Relaxed structures from a DFT study of Zr(CH3O)(MeCp)2(CH3) adsorbed on Al-terminated D023-ZrAl3(110)

They can include metastable forms and reference structures, such as a clean host or a free molecule. Learned potentials proposed many of the starting structures, and made any amorphous part.

A slab (Al110C14H20OZr31), relaxed in rev-vdW-DF2 with the first 80 atoms held:
176
Lattice="16.5987 0 0 -7.5872 14.7631 0 0 0 27.5" pbc="T T F"
Al 8.299 0 6
Al 15.389 0.738 6
Al 5.881 1.476 6
Al 12.971 2.215 6
Al 3.462 2.953 6
Al 10.552 3.691 6
Al 1.044 4.429 6
Al 8.134 5.167 6
Al -1.375 5.905 6
Al 5.715 6.643 6
Al -3.794 7.382 6
Al 3.296 8.12 6
Al 10.386 8.858 6
Al 0.878 9.596 6
Al 7.968 10.334 6
Al -1.541 11.072 6
Al 5.549 11.81 6
Al -3.959 12.549 6
Al 3.131 13.287 6
Al -6.378 14.025 6
Al 3.546 0.37 7.417
Zr 10.692 1.2 7.417
Zr 1.07 1.753 7.417
Al 8.216 2.583 7.417
Al -1.292 3.323 7.417
Zr 5.854 4.153 7.417
Zr 12.831 4.705 7.417
Al 3.379 5.535 7.417
Al 10.47 6.275 7.417
Zr 1.017 7.105 7.417
Zr 7.994 7.658 7.417
Al -1.458 8.488 7.417
Al 5.633 9.228 7.417
Zr -3.82 10.058 7.417
Zr 3.157 10.611 7.417
Al 10.303 11.441 7.417
Al 0.796 12.181 7.417
Zr 7.942 13.011 7.417
Zr -1.68 13.563 7.417
Al 5.466 14.393 7.417
Al 8.299 0 8.834
Al 15.389 0.738 8.834
Al 5.881 1.476 8.834
Al 12.971 2.215 8.834
Al 3.462 2.953 8.834
Al 10.552 3.691 8.834
Al 1.044 4.429 8.834
Al 8.134 5.167 8.834
Al -1.375 5.905 8.834
Al 5.715 6.643 8.834
Al -3.794 7.382 8.834
Al 3.296 8.12 8.834
Al 10.386 8.858 8.834
Al 0.878 9.596 8.834
Al 7.968 10.334 8.834
Al -1.541 11.072 8.834
Al 5.549 11.81 8.834
Al -3.959 12.549 8.834
Al 3.131 13.287 8.834
Al -6.378 14.025 8.834
Zr 3.488 0.276 10.25
Al 10.634 1.106 10.25
Al 1.127 1.846 10.25
Zr 8.273 2.676 10.25
Zr -1.349 3.229 10.25
Al 5.797 4.059 10.25
Al 12.889 4.799 10.25
Zr 3.436 5.629 10.25
Zr 10.413 6.182 10.25
Al 0.96 7.012 10.25
Al 8.051 7.752 10.25
Zr -1.401 8.582 10.25
Zr 5.576 9.134 10.25
Al -3.877 9.964 10.25
Al 3.214 10.704 10.25
Zr 10.36 11.534 10.25
Zr 0.738 12.087 10.25
Al 7.885 12.917 10.25
Al -1.623 13.657 10.25
Zr 5.523 14.487 10.25
Al 8.298 0.001 11.582
Al 5.881 1.476 11.583
Al 3.463 2.951 11.583
Al 1.044 4.429 11.578
Al -1.375 5.911 11.582
Al -3.795 7.383 11.582
Al 10.387 8.859 11.584
Al 7.972 10.335 11.583
Al 5.553 11.811 11.566
Al 3.129 13.285 11.571
Al 15.368 0.75 11.724
Al 12.974 2.212 11.704
Al 10.529 3.704 11.722
Al 8.147 5.159 11.722
Al 5.699 6.653 11.723
Al 3.313 8.109 11.721
Al 0.862 9.605 11.72
Al -1.523 11.061 11.722
Al -3.975 12.558 11.722
Al -6.366 14.016 11.713
Zr 10.676 1.185 13.045
Zr 12.835 4.725 13.043
Zr 3.165 10.621 13.048
Zr 1.07 1.752 13.05
Zr 5.847 4.141 13.053
Zr 1.013 7.095 13.051
Zr 8 7.67 13.055
Zr -3.823 10.044 13.052
Zr 7.942 13.016 13.066
Zr -1.67 13.572 13.05
Al 3.504 0.292 13.385
Al 8.26 2.659 13.401
Al -1.357 3.203 13.446
Al 3.428 5.614 13.406
Al 10.421 6.201 13.402
Al -1.41 8.562 13.407
Al 5.583 9.145 13.414
Al 10.353 11.512 13.385
Al 0.747 12.101 13.405
Al 5.543 14.503 13.468
Al 8.297 0 14.233
Al 5.878 1.474 14.233
Al 3.453 2.949 14.227
Al 1.04 4.428 14.215
Al -1.372 5.896 14.227
Al -3.793 7.381 14.233
Al 10.386 8.862 14.236
Al 7.966 10.343 14.224
Al 5.541 11.816 14.202
Al 3.133 13.287 14.21
Al 12.926 2.236 14.502
Al -6.341 14.002 14.512
Al 10.533 3.703 14.556
Al 8.143 5.161 14.558
Al 5.705 6.648 14.563
Al 3.307 8.114 14.56
Al 0.868 9.603 14.558
Al -1.529 11.065 14.558
Al -3.966 12.553 14.553
Al 15.418 0.734 14.76
H 5.972 12.74 16.442
H 4.755 14.06 16.544
H 0.014 2.787 16.633
O 15.588 0.965 16.665
H 1.047 1.343 16.805
H 14.21 3.363 16.838
H 8.87 12.373 16.867
C 0.086 1.795 17.104
C 5.389 13.376 17.137
H 6.605 10.794 17.307
H 11.884 1.61 17.433
H 4.732 12.722 17.729
C 14.08 3.526 17.921
C 8.617 12.696 17.878
H 13.315 4.311 18.029
H 0.056 1.907 18.2
Zr 6.94 14.63 18.197
C 12.524 1.48 18.306
H -1.576 3.919 18.327
H -6.477 14.301 18.266
C 6.788 10.917 18.385
C 13.643 2.287 18.636
C 9.273 13.716 18.612
H 7.347 10.028 18.72
C 7.581 12.148 18.685
H 5.818 10.915 18.901
C 12.355 0.495 19.318
H 3.978 14.512 19.353
C 14.207 1.751 19.827
C 7.567 12.885 19.898
C 8.618 13.85 19.86
C 13.39 0.665 20.265
H 15.066 2.159 20.357
H 6.901 12.694 20.737
H 8.886 14.539 20.657
H 13.53 0.091 21.176

A slab (Al110C14H20OZr31), relaxed in rev-vdW-DF2 with the first 80 atoms held:
176
Lattice="16.5987 0 0 -7.5872 14.7631 0 0 0 27.5" pbc="T T F"
Al 8.299 0 6
Al 15.389 0.738 6
Al 5.881 1.476 6
Al 12.971 2.215 6
Al 3.462 2.953 6
Al 10.552 3.691 6
Al 1.044 4.429 6
Al 8.134 5.167 6
Al -1.375 5.905 6
Al 5.715 6.643 6
Al -3.794 7.382 6
Al 3.296 8.12 6
Al 10.386 8.858 6
Al 0.878 9.596 6
Al 7.968 10.334 6
Al -1.541 11.072 6
Al 5.549 11.81 6
Al -3.959 12.549 6
Al 3.131 13.287 6
Al -6.378 14.025 6
Al 3.546 0.37 7.417
Zr 10.692 1.2 7.417
Zr 1.07 1.753 7.417
Al 8.216 2.583 7.417
Al -1.292 3.323 7.417
Zr 5.854 4.153 7.417
Zr 12.831 4.705 7.417
Al 3.379 5.535 7.417
Al 10.47 6.275 7.417
Zr 1.017 7.105 7.417
Zr 7.994 7.658 7.417
Al -1.458 8.488 7.417
Al 5.633 9.228 7.417
Zr -3.82 10.058 7.417
Zr 3.157 10.611 7.417
Al 10.303 11.441 7.417
Al 0.796 12.181 7.417
Zr 7.942 13.011 7.417
Zr -1.68 13.563 7.417
Al 5.466 14.393 7.417
Al 8.299 0 8.834
Al 15.389 0.738 8.834
Al 5.881 1.476 8.834
Al 12.971 2.215 8.834
Al 3.462 2.953 8.834
Al 10.552 3.691 8.834
Al 1.044 4.429 8.834
Al 8.134 5.167 8.834
Al -1.375 5.905 8.834
Al 5.715 6.643 8.834
Al -3.794 7.382 8.834
Al 3.296 8.12 8.834
Al 10.386 8.858 8.834
Al 0.878 9.596 8.834
Al 7.968 10.334 8.834
Al -1.541 11.072 8.834
Al 5.549 11.81 8.834
Al -3.959 12.549 8.834
Al 3.131 13.287 8.834
Al -6.378 14.025 8.834
Zr 3.488 0.276 10.25
Al 10.634 1.106 10.25
Al 1.127 1.846 10.25
Zr 8.273 2.676 10.25
Zr -1.349 3.229 10.25
Al 5.797 4.059 10.25
Al 12.889 4.799 10.25
Zr 3.436 5.629 10.25
Zr 10.413 6.182 10.25
Al 0.96 7.012 10.25
Al 8.051 7.752 10.25
Zr -1.401 8.582 10.25
Zr 5.576 9.134 10.25
Al -3.877 9.964 10.25
Al 3.214 10.704 10.25
Zr 10.36 11.534 10.25
Zr 0.738 12.087 10.25
Al 7.885 12.917 10.25
Al -1.623 13.657 10.25
Zr 5.523 14.487 10.25
Al 8.298 0 11.581
Al 5.879 1.476 11.583
Al 3.462 2.95 11.587
Al 1.045 4.425 11.581
Al -1.374 5.908 11.575
Al -3.794 7.383 11.581
Al 10.386 8.858 11.583
Al 7.969 10.335 11.583
Al 5.55 11.812 11.584
Al 3.127 13.284 11.581
Al 15.37 0.75 11.723
Al 12.973 2.213 11.7
Al 10.53 3.705 11.719
Al 8.148 5.158 11.721
Al 5.699 6.653 11.723
Al 3.313 8.109 11.721
Al 0.863 9.605 11.721
Al -1.522 11.061 11.721
Al -3.974 12.559 11.721
Al -6.365 14.021 11.712
Zr 10.677 1.187 13.041
Zr 12.837 4.727 13.041
Zr -3.822 10.045 13.05
Zr 7.942 13.012 13.049
Zr -1.668 13.572 13.05
Zr 1.064 1.749 13.073
Zr 5.847 4.141 13.054
Zr 1.013 7.093 13.052
Zr 8.001 7.669 13.053
Zr 3.165 10.619 13.052
Al 3.511 0.297 13.38
Al 8.26 2.659 13.4
Al -1.353 3.21 13.427
Al 3.428 5.612 13.409
Al 10.422 6.201 13.4
Al -1.408 8.567 13.405
Al 5.586 9.149 13.407
Al 10.356 11.518 13.396
Al 0.752 12.103 13.406
Al 5.538 14.501 13.433
Al 8.301 0 14.233
Al 5.88 1.474 14.234
Al 3.454 2.949 14.235
Al 1.039 4.426 14.225
Al -1.373 5.904 14.214
Al -3.793 7.385 14.23
Al 10.388 8.862 14.232
Al 7.969 10.343 14.226
Al 5.551 11.815 14.225
Al 3.137 13.287 14.224
Al 12.94 2.245 14.493
Al 10.533 3.701 14.547
Al -3.96 12.554 14.548
Al -6.326 14.013 14.509
Al 8.144 5.161 14.558
Al 5.705 6.649 14.559
Al 3.31 8.111 14.557
Al 0.868 9.603 14.557
Al -1.528 11.066 14.556
Al 15.374 0.719 14.764
H -1.344 3.626 16.197
H 7.441 13.096 16.476
H 12.171 0.136 16.674
O 15.24 0.415 16.651
H 12.949 4.772 17.071
H 9.037 13.658 17.083
C 7.948 13.841 17.111
H 0.767 2.402 17.349
C -1.169 3.522 17.267
H 11.854 2.704 17.402
C 12.285 0.527 17.687
C -0.051 2.888 17.878
H 5.285 12.596 17.912
C 12.138 1.888 18.064
C 13.397 4.923 18.065
H -2.873 5.975 18.109
H 7.61 13.721 18.154
C -2.024 4.026 18.283
Zr 14.552 1.47 18.414
H 12.618 4.795 18.83
C 5.019 14.529 18.837
C 5.129 13.037 18.907
C -0.218 2.981 19.28
H 4.196 12.612 19.31
C 12.356 1.971 19.47
C -1.445 3.654 19.531
H 5.944 12.705 19.569
H 0.053 0.215 19.87
C 12.663 0.672 19.938
H 0.462 2.597 20.034
C 15.591 0.357 20.145
H 12.292 2.87 20.077
H 7.569 14.127 20.34
H -1.852 3.886 20.513
H 12.882 0.4 20.968
H 15.574 0.912 21.096

A slab (Al110C14H20OZr31), relaxed in rev-vdW-DF2 with the first 80 atoms held:
176
Lattice="16.5987 0 0 -7.5872 14.7631 0 0 0 27.5" pbc="T T F"
Al 8.299 0 6
Al 15.389 0.738 6
Al 5.881 1.476 6
Al 12.971 2.215 6
Al 3.462 2.953 6
Al 10.552 3.691 6
Al 1.044 4.429 6
Al 8.134 5.167 6
Al -1.375 5.905 6
Al 5.715 6.643 6
Al -3.794 7.382 6
Al 3.296 8.12 6
Al 10.386 8.858 6
Al 0.878 9.596 6
Al 7.968 10.334 6
Al -1.541 11.072 6
Al 5.549 11.81 6
Al -3.959 12.549 6
Al 3.131 13.287 6
Al -6.378 14.025 6
Al 3.546 0.37 7.417
Zr 10.692 1.2 7.417
Zr 1.07 1.753 7.417
Al 8.216 2.583 7.417
Al -1.292 3.323 7.417
Zr 5.854 4.153 7.417
Zr 12.831 4.705 7.417
Al 3.379 5.535 7.417
Al 10.47 6.275 7.417
Zr 1.017 7.105 7.417
Zr 7.994 7.658 7.417
Al -1.458 8.488 7.417
Al 5.633 9.228 7.417
Zr -3.82 10.058 7.417
Zr 3.157 10.611 7.417
Al 10.303 11.441 7.417
Al 0.796 12.181 7.417
Zr 7.942 13.011 7.417
Zr -1.68 13.563 7.417
Al 5.466 14.393 7.417
Al 8.299 0 8.834
Al 15.389 0.738 8.834
Al 5.881 1.476 8.834
Al 12.971 2.215 8.834
Al 3.462 2.953 8.834
Al 10.552 3.691 8.834
Al 1.044 4.429 8.834
Al 8.134 5.167 8.834
Al -1.375 5.905 8.834
Al 5.715 6.643 8.834
Al -3.794 7.382 8.834
Al 3.296 8.12 8.834
Al 10.386 8.858 8.834
Al 0.878 9.596 8.834
Al 7.968 10.334 8.834
Al -1.541 11.072 8.834
Al 5.549 11.81 8.834
Al -3.959 12.549 8.834
Al 3.131 13.287 8.834
Al -6.378 14.025 8.834
Zr 3.488 0.276 10.25
Al 10.634 1.106 10.25
Al 1.127 1.846 10.25
Zr 8.273 2.676 10.25
Zr -1.349 3.229 10.25
Al 5.797 4.059 10.25
Al 12.889 4.799 10.25
Zr 3.436 5.629 10.25
Zr 10.413 6.182 10.25
Al 0.96 7.012 10.25
Al 8.051 7.752 10.25
Zr -1.401 8.582 10.25
Zr 5.576 9.134 10.25
Al -3.877 9.964 10.25
Al 3.214 10.704 10.25
Zr 10.36 11.534 10.25
Zr 0.738 12.087 10.25
Al 7.885 12.917 10.25
Al -1.623 13.657 10.25
Zr 5.523 14.487 10.25
Al 8.301 0 11.581
Al 5.884 1.48 11.582
Al 3.461 2.953 11.576
Al 1.042 4.43 11.584
Al -1.375 5.905 11.584
Al -3.792 7.38 11.583
Al 10.385 8.855 11.569
Al 7.967 10.336 11.569
Al 5.548 11.814 11.582
Al 3.131 13.288 11.583
Al 15.377 0.744 11.711
Al 12.986 2.205 11.72
Al 10.534 3.701 11.722
Al 8.149 5.157 11.72
Al 5.698 6.654 11.721
Al 3.313 8.11 11.723
Al 0.864 9.604 11.722
Al -1.518 11.059 11.722
Al -3.961 12.55 11.702
Al -6.359 14.012 11.722
Zr 1.069 1.755 13.049
Zr 8 7.669 13.049
Zr -3.826 10.037 13.045
Zr -1.663 13.578 13.047
Zr 10.681 1.191 13.052
Zr 5.848 4.144 13.051
Zr 12.835 4.717 13.051
Zr 1.011 7.093 13.054
Zr 3.164 10.621 13.054
Zr 7.943 13.011 13.063
Al 3.464 0.257 13.439
Al 8.26 2.66 13.407
Al -1.341 3.25 13.388
Al 3.425 5.615 13.405
Al 10.421 6.194 13.401
Al -1.41 8.561 13.402
Al 5.584 9.15 13.418
Al 0.751 12.103 13.405
Al 5.507 14.471 13.387
Al 10.365 11.56 13.463
Al 8.301 0 14.232
Al 5.87 1.476 14.226
Al 3.462 2.947 14.211
Al 1.044 4.418 14.231
Al -1.375 5.901 14.234
Al -3.791 7.377 14.234
Al 10.387 8.853 14.2
Al 7.978 10.33 14.218
Al 5.556 11.815 14.223
Al 3.134 13.289 14.234
Al 15.361 0.755 14.509
Al 12.978 2.21 14.55
Al -3.913 12.521 14.496
Al 10.54 3.697 14.559
Al 8.145 5.161 14.558
Al 5.704 6.651 14.559
Al 3.305 8.113 14.562
Al 0.868 9.601 14.558
Al -1.521 11.058 14.557
Al -6.416 14.048 14.742
H 9.716 10.662 16.406
H 8.09 11.448 16.47
H 1.861 1.512 16.585
O -6.207 14.244 16.647
H 3.262 0.403 16.715
C 2.226 0.581 17.049
C 8.918 11.034 17.074
H 6.932 13.923 17.116
H -0.489 1.534 17.23
H -4.545 10.696 17.151
H -3.663 13.187 17.605
H 8.533 10.187 17.661
C -4.736 11.284 18.05
H 2.208 0.687 18.145
C 7.42 13.799 18.084
Zr 9.79 12.825 18.161
C -0.641 1.445 18.317
C -4.272 12.597 18.288
H 10.371 8.96 18.449
H 15.047 2.018 18.557
C 15.784 0.023 18.748
H 6.83 11.722 18.67
H 0.201 1.932 18.829
C 7.374 12.634 18.896
C -5.487 10.849 19.179
C 10.568 9.473 19.4
C -4.763 13.015 19.552
C 8.688 14.199 19.944
H 11.3 8.865 19.957
H 9.637 9.485 19.986
C 8.16 12.874 20.046
H -4.565 13.967 20.04
C -5.503 11.927 20.103
H -7.291 14.7 20.685
H 8.309 12.184 20.871
H -5.96 11.908 21.089

A slab (Al110C14H20OZr31), relaxed in rev-vdW-DF2 with the first 80 atoms held:
176
Lattice="16.5987 0 0 -7.5872 14.7631 0 0 0 27.5" pbc="T T F"
Al 8.299 0 6
Al 15.389 0.738 6
Al 5.881 1.476 6
Al 12.971 2.215 6
Al 3.462 2.953 6
Al 10.552 3.691 6
Al 1.044 4.429 6
Al 8.134 5.167 6
Al -1.375 5.905 6
Al 5.715 6.643 6
Al -3.794 7.382 6
Al 3.296 8.12 6
Al 10.386 8.858 6
Al 0.878 9.596 6
Al 7.968 10.334 6
Al -1.541 11.072 6
Al 5.549 11.81 6
Al -3.959 12.549 6
Al 3.131 13.287 6
Al -6.378 14.025 6
Al 3.546 0.37 7.417
Zr 10.692 1.2 7.417
Zr 1.07 1.753 7.417
Al 8.216 2.583 7.417
Al -1.292 3.323 7.417
Zr 5.854 4.153 7.417
Zr 12.831 4.705 7.417
Al 3.379 5.535 7.417
Al 10.47 6.275 7.417
Zr 1.017 7.105 7.417
Zr 7.994 7.658 7.417
Al -1.458 8.488 7.417
Al 5.633 9.228 7.417
Zr -3.82 10.058 7.417
Zr 3.157 10.611 7.417
Al 10.303 11.441 7.417
Al 0.796 12.181 7.417
Zr 7.942 13.011 7.417
Zr -1.68 13.563 7.417
Al 5.466 14.393 7.417
Al 8.299 0 8.834
Al 15.389 0.738 8.834
Al 5.881 1.476 8.834
Al 12.971 2.215 8.834
Al 3.462 2.953 8.834
Al 10.552 3.691 8.834
Al 1.044 4.429 8.834
Al 8.134 5.167 8.834
Al -1.375 5.905 8.834
Al 5.715 6.643 8.834
Al -3.794 7.382 8.834
Al 3.296 8.12 8.834
Al 10.386 8.858 8.834
Al 0.878 9.596 8.834
Al 7.968 10.334 8.834
Al -1.541 11.072 8.834
Al 5.549 11.81 8.834
Al -3.959 12.549 8.834
Al 3.131 13.287 8.834
Al -6.378 14.025 8.834
Zr 3.488 0.276 10.25
Al 10.634 1.106 10.25
Al 1.127 1.846 10.25
Zr 8.273 2.676 10.25
Zr -1.349 3.229 10.25
Al 5.797 4.059 10.25
Al 12.889 4.799 10.25
Zr 3.436 5.629 10.25
Zr 10.413 6.182 10.25
Al 0.96 7.012 10.25
Al 8.051 7.752 10.25
Zr -1.401 8.582 10.25
Zr 5.576 9.134 10.25
Al -3.877 9.964 10.25
Al 3.214 10.704 10.25
Zr 10.36 11.534 10.25
Zr 0.738 12.087 10.25
Al 7.885 12.917 10.25
Al -1.623 13.657 10.25
Zr 5.523 14.487 10.25
Al 8.301 0 11.581
Al 5.884 1.48 11.582
Al 3.462 2.953 11.575
Al 1.042 4.43 11.584
Al -1.375 5.905 11.584
Al -3.792 7.38 11.583
Al 10.385 8.855 11.571
Al 7.966 10.336 11.571
Al 5.548 11.814 11.582
Al 3.131 13.288 11.583
Al 15.377 0.744 11.712
Al 12.986 2.205 11.72
Al 10.534 3.701 11.722
Al 8.149 5.158 11.721
Al 5.698 6.654 11.721
Al 3.313 8.11 11.723
Al 0.864 9.605 11.722
Al -1.517 11.058 11.722
Al -3.96 12.55 11.7
Al -6.359 14.012 11.722
Zr 1.07 1.756 13.048
Zr 8 7.669 13.05
Zr -3.826 10.036 13.045
Zr -1.662 13.578 13.046
Zr 10.682 1.191 13.052
Zr 5.848 4.145 13.051
Zr 12.835 4.717 13.051
Zr 1.011 7.094 13.054
Zr 3.164 10.621 13.054
Zr 7.944 13.011 13.065
Al 3.466 0.259 13.431
Al 8.26 2.66 13.406
Al -1.341 3.25 13.389
Al 3.426 5.616 13.405
Al 10.422 6.195 13.402
Al -1.41 8.561 13.402
Al 5.584 9.15 13.417
Al 0.752 12.102 13.405
Al 5.507 14.471 13.388
Al 10.367 11.561 13.468
Al 8.302 0.001 14.232
Al 5.871 1.476 14.226
Al 3.463 2.947 14.21
Al 1.044 4.418 14.231
Al -1.375 5.901 14.234
Al -3.791 7.378 14.235
Al 10.387 8.856 14.204
Al 7.978 10.331 14.22
Al 5.556 11.815 14.223
Al 3.134 13.289 14.234
Al 15.362 0.754 14.511
Al 12.978 2.21 14.55
Al -3.91 12.522 14.491
Al 10.54 3.698 14.559
Al 8.146 5.161 14.558
Al 5.704 6.651 14.559
Al 3.306 8.113 14.561
Al 0.868 9.601 14.558
Al -1.521 11.058 14.557
Al -6.411 14.053 14.742
H 9.651 10.698 16.43
H 8.046 11.518 16.52
H 1.934 1.51 16.574
O -6.173 14.252 16.644
H 3.315 0.374 16.683
C 2.288 0.572 17.032
H -4.579 10.69 17.126
C 8.877 11.093 17.112
H -0.426 1.559 17.174
H 6.946 13.969 17.184
H -3.633 13.158 17.585
H 8.487 10.259 17.713
C -4.743 11.276 18.031
H 2.288 0.679 18.128
C 7.462 13.869 18.14
Zr 9.819 12.86 18.18
C -0.562 1.508 18.267
C -4.246 12.577 18.272
H 10.321 8.978 18.445
H 15.135 2.097 18.5
C 15.858 0.103 18.748
H 0.292 2.004 18.748
H 6.864 11.82 18.811
C 7.426 12.731 18.991
C -5.486 10.85 19.17
C 10.545 9.484 19.394
C -4.708 12.996 19.546
H 11.273 8.859 19.937
C 8.792 14.31 19.947
H 9.624 9.513 19.995
H -4.482 13.94 20.038
C -5.464 11.922 20.1
C 8.249 12.998 20.109
H 0.428 0.064 20.653
H 8.41 12.335 20.954
H -5.904 11.904 21.094
